{"formula": "MnFe4Co4Ni", "sg": "P4mm", "case": "+3% axial strain along [110] at fixed cross-section", "xc": "DFT-r2SCAN", "density of states within about 0.2 eV of the Fermi level [states/eV per atom]": 0.867, "spin polarisation near the Fermi level [%]": -62.77, "largest spin moment on one atom [μB]": 3.225}
{"formula": "Ca2FePbO6", "sg": "I4/m", "xc": "DFT-PBEsol", "remark": "not the ground state", "density of states within about 0.2 eV of the Fermi level [states/eV per atom]": 0.488, "spin polarisation near the Fermi level [%]": -57.46, "largest spin moment on one atom [μB]": 2.091}
{"formula": "Ba2HfNbO6", "sg": "Fm-3m", "case": "biaxially strained by +3% in the (111) plane", "xc": "HSE12", "density of states within about 0.2 eV of the Fermi level [states/eV per atom]": 0.189}
{"formula": "Ti2CoPtSi2", "sg": "R3m", "xc": "DFT-PBEsol", "density of states within about 0.2 eV of the Fermi level [states/eV per atom]": 0.652, "shear modulus (Hill average) [GPa]": 28.45, "Young's modulus (Hill average) [GPa]": 80.66, "elastic constant C11 [GPa]": 229.5, "elastic constant C12 [GPa]": 129.9, "elastic constant C13 [GPa]": 129.6}
{"formula": "BaSbAs", "sg": "P2_1/m", "xc": "DFT-PBEsol", "remark": "doubtful", "density of states within about 0.2 eV of the Fermi level [states/eV per atom]": 0.320}
{"formula": "CaCo2Ga2", "sg": "I4/mmm", "xc": "DFT-PBEsol", "density of states within about 0.2 eV of the Fermi level [states/eV per atom]": 0.511, "shear modulus (Hill average) [GPa]": 36.99, "Young's modulus (Hill average) [GPa]": 97.86, "elastic constant C11 [GPa]": 141.8, "elastic constant C12 [GPa]": 55.04, "elastic constant C13 [GPa]": 76.97}
{"formula": "Pd7AlGe2", "sg": "I4/mmm", "xc": "DFT (LDA)", "density of states within about 0.2 eV of the Fermi level [states/eV per atom]": 0.298}
{"formula": "CaAuBi", "sg": "P6_3mc", "case": "biaxially strained by -1.5% in the (0001) plane", "xc": "DFT-r2SCAN", "density of states within about 0.2 eV of the Fermi level [states/eV per atom]": 0.141, "energy relative to the unstrained cell [meV/atom]": 5.359, "mean in-plane stress, positive in tension [GPa]": -2.247}
{"formula": "Ni3Ag3Sn2", "sg": "P4mm", "case": "biaxially strained by -1.2% in the (001) plane", "xc": "DFT-r2SCAN", "density of states within about 0.2 eV of the Fermi level [states/eV per atom]": 0.549, "mean in-plane stress, positive in tension [GPa]": -0.151}
{"formula": "BaCoZnAl", "sg": "R3m", "xc": "DFT-r2SCAN", "density of states within about 0.2 eV of the Fermi level [states/eV per atom]": 0.731, "mean Fermi velocity [10⁵ m/s]": 3.387}
{"formula": "Au2CoSn", "sg": "Fm-3m", "xc": "DFT-PBEsol", "remark": "not the ground state; doubtful", "density of states within about 0.2 eV of the Fermi level [states/eV per atom]": 1.149}
{"formula": "Rh4CuAl5", "sg": "P4/mmm", "case": "+2.4% biaxial strain in the (001) plane, other dimensions held", "xc": "DFT-HSE06", "remark": "doubtful", "density of states within about 0.2 eV of the Fermi level [states/eV per atom]": 0.170}